Calculated properties

Formula	Symmetry	Case	Theory	Remark	Substitution energy E_sub [eV]
PbCdSn2Te4	P2/m	Ga substituting for Pb, 1 in 4	PET-MAD-S 1.6 (machine-learned potential)	-	0.68
CaY2Au2CuIn3	Cm, #8	lithium atom occupying a gold lattice site, 1 in 6	SevenNet-l3i5 (machine-learned potential)	-	1.31
MgC2	P42/mnm	Cu substituting for Mg, 1 in 16	MACE-MPA-0 (machine-learned potential)	-	2.61
B1 gallium mononitride	-	chromium atom occupying a gallium lattice site, 1 in 27	r2SCAN meta-GGA	-	-1.27
2H β-CuCNS	-	indium atom occupying a copper lattice site, 1 in 18	PET-OMat-S (machine-learned potential)	-	0.79
Ag2CdSiS4	Pmn21	As substituting for Cd, 1 in 4	SevenNet-0 (machine-learned potential)	-	1.69
Pb3SSe2	P-1	As substituting for Se (site 1 of 2), 1 in 8	optB88-vdW	doubtful	1.62
Zr2InN	P63/mmc	B substituting for N, 1 in 8	r2SCAN meta-GGA	-	1.94
ZnMn2Te4	I41/amd, #141	gallium atom occupying a zinc lattice site, 1 in 4	PET-OMat-S (machine-learned potential)	-	0.19
Zr9Mo4O3	P63/mmc, #194	hafnium atom occupying a zirconium lattice site (14-fold site), 1 in 18	DFT (PBEsol)	-	-0.01
elemental chromium (Cr)	Im-3m, #229	substitutional copper dopant, 1 in 32	DFT-LDA	doubtful: it includes the strain energy of another functional's geometry	1.24
GaB2P2Sb	P3m1	Ge substituting for P (next to 3 B and 1 Ga), 1 in 8	HSE06 hybrid DFT	doubtful: it includes the strain energy of another functional's geometry	0.50
HgZn2S3	R3m, #160	copper atom occupying a zinc lattice site (site 1 of 2), 1 in 8	r²SCAN+rVV10	-	1.72
MgLaPd2Ga	I-4m2, #119	zirconium atom occupying a lanthanum lattice site, 1 in 5	HSE06 hybrid DFT	-	1.34
copper germanium sulphide (Cu2GeS3)	Imm2, #44	tin atom occupying a germanium lattice site, 1 in 5	HSE06 hybrid DFT	doubtful: it includes the strain energy of another functional's geometry	-0.02
Au3Sn2Sb2	C2/m, #12	palladium atom occupying a gold lattice site (7-fold site), 1 in 12	r²SCAN+SOC	doubtful: it includes the strain energy of another functional's geometry	-0.65
ScTiNi	Pnma, #62	zirconium atom occupying a scandium lattice site, 1 in 8	vdW-DF-cx	doubtful: it includes the strain energy of another functional's geometry	0.16
Ag6InSn	P-6m2, #187	gallium atom occupying a tin lattice site, 1 in 6	r²SCAN+SOC	doubtful: it includes the strain energy of another functional's geometry	-0.03
PdSe2	Pa-3	Be substituting for Pd, 1 in 8	HSE06 hybrid DFT	doubtful: it includes the strain energy of another functional's geometry	0.24
In4Ga3P6As	R3m, #160	boron atom occupying a gallium lattice site (site 1 of 3), 1 in 9	HSE06 hybrid DFT	doubtful: it includes the strain energy of another functional's geometry	2.24
Rb2KRhF6	Fm-3m, #225	thallium atom occupying a potassium lattice site, 1 in 4	DFT (PBEsol)	-	2.57
Hf3ZrS2Se6	P3m1, #156	bromine atom occupying a sulfur lattice site (site 1 of 2), 1 in 8	r²SCAN+D3(BJ)	-	0.54
Hf3Si2	P4/mbm, #127	tin atom occupying a silicon lattice site, 1 in 12	OFR2	doubtful: it includes the strain energy of another functional's geometry	1.54
AgSnBi	F-43m, #216	calcium atom occupying a silver lattice site, 1 in 8	PET-OMat-S (machine-learned potential)	-	-0.66